Computed values

According to HSE12s, a neutral boron vacancy defect in tetragonal B2 Fe1 Nb2 (#127) (30-atom cell) has a density of states within about 0.4 eV of the Fermi energy of 0.249 states/eV per atom, a spin polarisation in the vicinity of the Fermi level of 2.17 %, a net spin magnetization integrated over the cell of 14.18 Bohr magnetons and a maximum atom-resolved spin moment of 3.338 Bohr magnetons.
At the GGA-PBEsol level, a neutral gold vacancy defect in tetragonal Au1 Cu2 S4 Si1 (#121) (32-atom cell, from the pure elements) shows a formation enthalpy of 0.24 eV.
According to r2SCAN+D3(BJ)-ATM, tetragonal Rh1 Ti2 (#139) has a formation energy per atom of -0.68 eV/atom.
According to GGA-PBEsol, SrTiF6 (Fm-3m) has a B0 of 53 GPa.
According to r²SCAN, the (100) surface plane of tetragonal Fe2 Ge1 Mn1 N1 (#140) (5.1 Å film) (remark: not the ground state; doubtful) has a surface energy σ of 1.06 J/m2.
At the PET-OMAD-S (machine-learned potential) level, a neutral palladium vacancy defect (site 2 of 3) in tetragonal Hf1 In4 Pd5 (#123) (40-atom cell, from the pure elements) shows a formation enthalpy of 1.80 eV.
According to r²SCAN, orthorhombic F18 Pb1 Sr2 Zr3 (#71) has a ρ of 3.141 g/cc, a ⟨dNN⟩ of 2.068 angstrom, a unit-cell edge length a of 6.287 angstrom, a unit cell dimension b of 8.894 angstrom, a lattice parameter c of 18.87 angstrom and a mean interatomic distance between strontium and its 6 nearest neighbouring atoms of 2.421 angstrom.
According to DFT-LDA, a neutral sulfur vacancy defect in rhombohedral La3 O3 S1 (#148) (28-atom cell, from the pure elements) (remark: doubtful: it includes the strain energy of another functional's geometry) has a formation enthalpy of 5.26 eV.
According to r2SCAN+SOC, trigonal C7 Nb2 P1 Si2 Ta4 (#156) (far pair) has a density of states within about 0.4 eV of the Fermi energy of 0.404 states/eV per atom.
According to r²SCAN, substitutional boron on the nitrogen site in tetragonal Ag1 Ba2 Ir1 N1 (#123) (1 in 6) has a density of states within about 0.4 eV of the Fermi energy of 0.383 states/eV per atom.
According to HSE, substitutional phosphorus on the boron site in tetragonal B2 Co2 Hf1 (#139) (1 in 10) has a density of states within about 0.4 eV of the Fermi energy of 0.228 states/eV per atom.
At the GGA-PBEsol level, neutral interstitial hydrogen in monoclinic Cd2 Te5 Zn3 (#8) (30-atom cell) shows a net spin magnetization integrated over the cell of 1 Bohr magnetons.